{"formula": "chalcopyrite CuGaTe2", "sg": "I-42d", "case": "at 600 K", "xc": "r2SCAN+rVV10", "cubic forces at classical thermal displacements percent of harmonic": 30, "four phonon percent of heat carrying phonons scattering": 27, "tunnelling percent of conductivity": 3}
{"formula": "Ruddlesden-Popper Al2La2O7Sr", "case": "600 K", "xc": "DFT (r2SCAN)", "cubic forces at classical thermal displacements percent of harmonic": 16, "four phonon percent of heat carrying phonons scattering": 21, "tunnelling percent of conductivity": 21}